DFT results

YCuSn$_{2}$S$_{4}$ (space group P2/m) / EV93 (remark: doubtful) / hole conductivity effective mass (directional harmonic mean) 0.439 m_0
LiAlHf2O6 (space group Pmm2), on the lattice of LiAlTi2O6 / GGA-PBEsol / hole conductivity effective mass (directional harmonic mean) 3.113 m_0
Al$_{2}$Hf$_{2}$O$_{7}$ (space group C2/m) / r2SCAN+rVV10 / hole conductivity effective mass (directional harmonic mean) 1.659 m_0
ilmenite-type ZnGeO3 (space group R-3), +4.5% shear strain between [1-100] and [0001] / HSE06 hybrid DFT (remark: doubtful) / hole conductivity effective mass (directional harmonic mean) 2.704 m_0
BaCaMnO$_{4}$ (space group I4mm), +0.5% uniaxial strain along [001] / HSE06 hybrid DFT (remark: doubtful) / hole conductivity effective mass (directional harmonic mean) 1.103 m_0
RbKSrCr2O8 (space group R3m), +3% biaxial strain in the (0001) plane / HSE06 hybrid DFT (remark: doubtful) / hole conductivity effective mass (directional harmonic mean) 3.343 m_0
BaCF (space group C2/m), +3% shear strain between [100] and [010] / mBJ (remark: doubtful) / hole conductivity effective mass (directional harmonic mean) 6.979 m_0
Pb$_{2}$SnTiO$_{6}$ (space group Fm$\bar{3}$m), +1.5% biaxial strain in the (001) plane / GGA-PBEsol / hole conductivity effective mass (directional harmonic mean) 0.483 m_0 / strain energy per atom 5.144 meV atom⁻¹ / average in-plane stress (σ$_{xx}$ + σ$_{yy}$)/2 (tensile > 0) 4.477 GPa
CaGeS2O8 (space group R-3m) / r2SCAN meta-GGA / hole conductivity effective mass (directional harmonic mean) 1.375 m_0
KClF6 (space group R-3m), +1.6% biaxial strain in the (11-20) plane, other dimensions held / SCAN (remark: doubtful) / hole conductivity effective mass (directional harmonic mean) 5.240 m_0
NaGaS$_{2}$ (space group I$\bar{4}$2d), on the lattice of AgGaS2 / r2SCAN meta-GGA (remark: doubtful) / hole conductivity effective mass (directional harmonic mean) 0.798 m_0
As2SSe2 (space group C2/m), at 1 GPa / LDA+SOC / hole conductivity effective mass (directional harmonic mean) 0.405 m_0
Pb$_{3}$Nb$_{2}$O$_{8}$ (space group R$\bar{3}$m), on the lattice of Ba3Nb2O8 / DFT-LDA (remark: doubtful) / hole conductivity effective mass (directional harmonic mean) 3.285 m_0
BeCu$_{2}$GeS$_{4}$ (space group Ama2) / r2SCAN meta-GGA / hole conductivity effective mass (directional harmonic mean) 0.505 m_0 / median photon energy hν for optical transitions 5.296 eV / total-energy difference E − E(ordered I$\bar{4}$) 31.26 meV atom⁻¹
ZnBe$_{2}$S$_{3}$ (space group Cc) / MS-PBEl / hole conductivity effective mass (directional harmonic mean) 0.494 m_0 / median photon energy hν for optical transitions 7.487 eV
Kr (space group Fm$\bar{3}$m), +2% biaxial strain in the (111) plane / mBEEF (remark: doubtful) / hole conductivity effective mass (directional harmonic mean) 3.034 m_0
PdPtSe2O6 (space group P-1) / rSCAN / hole conductivity effective mass (directional harmonic mean) 2.564 m_0
C7H5Bi (space group Pc) / DFT-LDA / hole conductivity effective mass (directional harmonic mean) 0.572 m_0
Cs$_{2}$MgBr$_{2}$Cl$_{2}$ (space group I4/mmm) / DFT-LDA / hole conductivity effective mass (directional harmonic mean) 1.500 m_0
PbHg$_{2}$STe$_{2}$ (space group Imm2), on the lattice of PbCd2STe2 / r2SCAN meta-GGA / hole conductivity effective mass (directional harmonic mean) 0.697 m_0
BaNiO₂ (space group Cmcm), (100)-plane biaxial strain: +0.8% / AK13 (remark: doubtful) / hole conductivity effective mass (directional harmonic mean) 1.708 m_0
ScInGaCoO$_{6}$ (space group R3) / mBEEF (remark: doubtful) / hole conductivity effective mass (directional harmonic mean) 4.034 m_0
Y4Hf3Si3O18 (space group Cm) / r2SCAN+rVV10 / hole conductivity effective mass (directional harmonic mean) 1.665 m_0
SnGeSi$_{4}$N$_{8}$ (space group Pm) / WC / hole conductivity effective mass (directional harmonic mean) 1.273 m_0